Calculated properties

Zinc at the aluminum position neighboring beryllium at the aluminum position in AlN (aluminium nitride) was studied in r2SCAN, where its E_rel (lowest found at r = 4.37 Å, q = -2, zero at the nearest pair) equals -0.17 eV. Within r2SCAN, zirconium at the hafnium position neighboring magnesium at the hafnium position in monoclinic hafnium(IV) oxide is found to have an E_rel (lowest found at r = 4.54 Å, q = -2, zero at the nearest pair) of 0.02 eV. Substitutional phosphorus neighboring substitutional boron in Si (elemental silicon) was studied in r2SCAN, where its E_rel (lowest found at r = 3.85 Å, q = 0, zero at the nearest pair) equals -0.03 eV, its E_rel (lowest found at r = 4.52 Å, q = 0, zero at the nearest pair) equals 0.00 eV and its E_rel (lowest found at r = 5.45 Å, q = 0, zero at the nearest pair) equals 0.05 eV. Within r2SCAN, zinc at the gallium position neighboring magnesium at the gallium position in monoclinic gallium sesquioxide is found to have an E_rel (lowest found at r = 4.47 Å, q = -2, zero at the nearest pair) of -0.11 eV. Within r2SCAN, germanium at the silicon position neighboring aluminum at the silicon position in 4H-carborundum (space group P63mc) is found to have an E_rel (lowest found at r = 4.36 Å, q = -1, zero at the nearest pair) of -0.06 eV. Within r2SCAN, silicon at the gallium position neighboring germanium at the gallium position in GaN (gallium mononitride) is found to have an E_rel (lowest found at r = 4.5 Å, q = +2, zero at the nearest pair) of -0.23 eV. Cl on S's site next to Re on Mo's site in 2H-MoS2 (space group P63/mmc) was studied in r2SCAN, where its E_rel (lowest found at r = 3.98 Å, q = +2, zero at the nearest pair) equals -0.33 eV, its E_rel (lowest found at r = 4.61 Å, q = +2, zero at the nearest pair) equals -0.60 eV and its E_rel (lowest found at r = 5.08 Å, q = +2, zero at the nearest pair) equals -0.35 eV. Within r2SCAN, fluorine at the oxygen position neighboring chlorine at the oxygen position in ZnO (zinc monoxide) is found to have an E_rel (lowest found at r = 4.56 Å, q = +2, zero at the nearest pair) of -0.13 eV. Within r2SCAN, silicon at the gallium position neighboring oxygen at the arsenic position in GaAs (gallium monoarsenide) is found to have an E_rel (lowest found at r = 4.7 Å, q = +2, zero at the nearest pair) of 0.28 eV. Within r2SCAN, calcium at the zirconium position neighboring carbon at the oxygen position in m-zirconium(IV) oxide is found to have an E_rel (lowest found at r = 3.88 Å, q = -4, zero at the nearest pair) of -0.79 eV, an E_rel (lowest found at r = 4.05 Å, q = -4, zero at the nearest pair) of -0.71 eV, an E_rel (lowest found at r = 4.27 Å, q = -4, zero at the nearest pair) of -0.72 eV, an E_rel (lowest found at r = 4.4 Å, q = -4, zero at the nearest pair) of -0.81 eV, an E_rel (lowest found at r = 4.47 Å, q = -4, zero at the nearest pair) of -0.72 eV and an E_rel (lowest found at r = 4.52 Å, q = -4, zero at the nearest pair) of -0.53 eV. N on O's site next to Zn on Al's site in alpha-Al2O3 (space group R-3c) was studied in r2SCAN, where its E_rel (lowest found at r = 3.22 Å, q = -2, zero at the nearest pair) equals -0.26 eV, its E_rel (lowest found at r = 3.43 Å, q = -2, zero at the nearest pair) equals -0.35 eV, its E_rel (lowest found at r = 3.56 Å, q = -2, zero at the nearest pair) equals -0.26 eV, its E_rel (lowest found at r = 3.86 Å, q = -2, zero at the nearest pair) equals -0.16 eV, its E_rel (lowest found at r = 4.16 Å, q = -2, zero at the nearest pair) equals -0.16 eV and its E_rel (lowest found at r = 4.33 Å, q = -2, zero at the nearest pair) equals -0.25 eV. Oxygen at the nitrogen position neighboring carbon at the nitrogen position in β-trisilicon tetranitride was studied in r2SCAN, where its E_rel (lowest found at r = 4.03 Å, q = 0, zero at the nearest pair) equals 0.35 eV.